First-principles data

(0001) surface of β-Si3N4 with NH2 and NH coverages of 6.0 and 6.0 nm⁻², intact adsorbed Ti(OiPr)4, areal coverage of 0.67 per square nanometer / r²SCAN on r²SCAN+rVV10 geometries / adsorbate-induced vacuum level shift relative to the adsorbate-free surface 0.28 eV
hydroxylated m-HfO2(-111) with terminal and bridging OH coverages of 2.3 and 2.3 nm⁻², reacted ZrCl4 (split into Cl3Zr (on Hf and O) and Cl (on Hf)), areal coverage of 0.76 per square nanometer / r²SCAN on r²SCAN+rVV10 geometries (remark: other products may be lower) / adsorbate-induced vacuum level shift relative to the adsorbate-free surface 0.89 eV
bare α-Al2O3(0001), adsorbed product of the step SiMe3Cl → SiMe3* + Cl*, coverage 0.73 per nm² / r²SCAN on r²SCAN+rVV10 geometries (remark: the product may have lower forms) / adsorbate-induced vacuum level shift relative to the adsorbate-free surface 0.47 eV
amorphous SiO2 with 4.1 OH per nm², intact adsorbed Mo(CO)6, coverage 0.69 per nm² / r²SCAN on r²SCAN+rVV10 geometries (remark: one small patch, and a learned potential made the glass; the surface is metastable, as it has a lower form) / adsorbate-induced vacuum level shift relative to the adsorbate-free surface 0.10 eV
F–Si(100)(2×1) with one Si–F bond per dimer atom, reacted ZrCl4 (split into Cl3FZr (with F from the slab, on F) and Cl (on Si)), areal coverage of 0.85 per square nanometer / r²SCAN on r²SCAN+rVV10 geometries (remark: other products may be lower) / adsorbate-induced vacuum level shift relative to the adsorbate-free surface 0.20 eV
a-InGaZnO4 with OH coverage of 6.9 nm⁻², reacted ZrCp(NMe2)3 (turned into C11H24N3Zr (with H from the slab, on Ga and O)), areal coverage of 0.86 per square nanometer / r²SCAN on r²SCAN+rVV10 geometries (remark: one small patch, and a learned potential made the glass; the surface is metastable, as it has a lower form; other products may be lower) / adsorbate-induced vacuum level shift relative to the adsorbate-free surface -1.19 eV